First-principles data

At the r2SCAN level, CaMnSi (P4/nmm) shows a mean atomic spin moment of manganese including its induced spin density of 4.31 μB.
According to r2SCAN, TaRu3Ga2 (P4/mmm) has a L* value of 76, an a* (CIELAB colour) of 0.00, a CIELAB yellow-blue coordinate b* of -2 and a chroma in the CIE L*a*b* colour space of 2.